Calculated properties

Ga4Al3PAs6 (space group R3m), +1.5% uniaxial strain along [0001] | HSE | V/N 22.8 Å³/atom
Ga2Sc2AlN5 (space group R3m, No. 160), P = 9 GPa | r²SCAN | V/N 9.6 Å³/atom